Calculated properties

GaTiSr2N (space group No. 123) | DFT-PBEsol | density of states within about 0.2 eV of the Fermi level 0.723 states/eV per atom | spin polarisation near the Fermi level 56.06 % | shear modulus (Hill average) 39.45 GPa | Young's modulus (Hill average) 96.27 GPa | elastic constant C11 105.6 GPa | elastic constant C12 3.89 GPa
IrCo2 (space group No. 187), in the unit cell of Ru2Ir | DFT (LDA) | density of states within about 0.2 eV of the Fermi level 1.418 states/eV per atom | spin polarisation near the Fermi level -11.90 % | largest spin moment on one atom 1.762 μB
AlCo7 (space group No. 225), +1.5% [001] uniaxial strain | DFT (LDA) | density of states within about 0.2 eV of the Fermi level 1.523 states/eV per atom | spin polarisation near the Fermi level -35.35 % | largest spin moment on one atom 1.299 μB | uniaxial stress, positive in tension 2.558 GPa
GaAgAu2 (space group No. 139) | DFT (LDA) | density of states within about 0.2 eV of the Fermi level 0.355 states/eV per atom | mean Fermi velocity 9.831 10⁵ m/s
1T-SiTe2 (space group P-3m1), +2% uniaxial strain along [11-20] | BEEF-vdW | density of states within about 0.2 eV of the Fermi level 0.453 states/eV per atom | mean Fermi velocity 5.032 10⁵ m/s | energy relative to the unstrained cell 1.189 meV/atom | uniaxial stress, positive in tension 0.615 GPa
Ir3SrB2 (space group No. 191) | DFT-PBEsol | density of states within about 0.2 eV of the Fermi level 0.169 states/eV per atom | shear modulus (Hill average) 137.2 GPa | Young's modulus (Hill average) 345.1 GPa | elastic constant C11 414.1 GPa | elastic constant C12 150.4 GPa | elastic constant C13 132.6 GPa
Au4PtBa (space group No. 65), at 4 GPa | HISS | density of states within about 0.2 eV of the Fermi level 0.246 states/eV per atom
WV4Zr (space group No. 216), at 6 GPa | optB88-vdW | density of states within about 0.2 eV of the Fermi level 1.391 states/eV per atom
GaLi3 (space group No. 225), -2.4% equibiaxial strain in (110) | DFT-r2SCAN | density of states within about 0.2 eV of the Fermi level 0.364 states/eV per atom | mean Fermi velocity 8.703 10⁵ m/s | energy relative to the unstrained cell 4.013 meV/atom | mean in-plane stress, positive in tension -1.829 GPa
3R-NbS2, +1% (0001) biaxial strain, out-of-plane dimension fixed | LDA (VWN) | density of states within about 0.2 eV of the Fermi level 0.983 states/eV per atom | mean Fermi velocity 2.199 10⁵ m/s
GaAg2Sc (space group No. 123) | DFT-HSE06 | density of states within about 0.2 eV of the Fermi level 0.341 states/eV per atom | mean Fermi velocity 6.224 10⁵ m/s
ordered Zr4Al0.5In0.5 (space group No. 83) | DFT-HSE06 | density of states within about 0.2 eV of the Fermi level 0.674 states/eV per atom